Q: What does r²SCAN+rVV10 give for Pb4Bi2Po2S5 (R-3m)?
A: The volume is 28.8 Å³/atom.